Compound & Theory & Polar optical phonon (POP) fraction of intrinsic electron scattering at 600 K [%] & Best-to-worst-axis S²σ ratio at 600 K from AMSET, at the electron concentration that maximizes the best-axis S²σ & AMSET-calculated best-axis power factor (PF) at 600 K, maximized over electron concentration [μW/(cm K²)] & σ (AMSET, n$_{e}$ = 10¹⁹ cm⁻³, T = 600 K) [S/cm] & AMSET-calculated mobility at 600 K for an electron concentration of 10¹⁹ cm⁻³ [cm² V⁻¹ s⁻¹] \\
\hline
cinnabar-type HgSe & AMSET without the carriers' screening of phonons (r²SCAN's bands fitted to HSE06's, with spin-orbit coupling) & 98 & 1.2 & 7.5 & 48 & 30 \\